crystal, space group, system, method, remark, result
YAlN2, R3m, -, PET-OMat-S (machine-learned potential), without LO-TO splitting, highest optical phonon frequency at Γ 690 cm-1
ordered YTa₀.₅Nb₀.₅O₄, C2, -1.5% biaxial strain in the (100) plane, DFT-PBEsol, -, strain energy Es 5.860 meV per atom; mean biaxial stress (tension positive) -5.010 GPa
ordered PbHf₀.₅Ti₀.₅O₃, P4/mmm, at 1.5 GPa, DFT-PBEsol, -, mean atomic volume 12.9 A^3/atom
InGa₂N₃, I4̄m2, +2% biaxial strain in the (001) plane, DFT-PBEsol, -, computed smallest valence-to-conduction band gap at the same k-point 0.645 eV
FePtNi₂, Pmma, -, DFT-PBEsol, -, E_form -0.14 eV/atom
LiNbO₃, C2/m, +0.8% uniaxial strain along [010], PET-OMat-S (machine-learned potential), -, "strain energy Es 0.348 meV per atom; uniaxial stress (+ tensile, − compressive) 1.105 GPa"
LaSbTe₃, P2₁/m, -, MACE-MPA-0 (machine-learned potential), -, mean atomic volume 33.8 A^3/atom
Zr₄C₃Si, P6₃/mmc, -, DFT-r2SCAN, -, E_form -1.00 eV/atom
HfTaCo₆Al₄, Pmm2, -, DFT-r2SCAN, -, D(E) averaged from about 0.4 eV below to about 0.4 eV above EF 0.325 states/eV per atom; DOS spin polarization near EF 51.76 %; largest single-site spin moment (m_max) 0.901 μ_B
ZrPtSi₂, Pmc2₁, -1% uniaxial strain along [010], PET-OMAD-S (machine-learned potential), -, mean atomic volume 16.2 A^3/atom
Bi₂Te₃, -, isolated sheet, DFT-PBE, without LO-TO splitting, highest optical phonon frequency at Γ 142 cm-1
ordered TiNiGe₀.₂₅Si₀.₇₅, Pm, -, DFT (LDA), doubtful: it includes the strain energy of another functional's geometry, E_form -0.88 eV/atom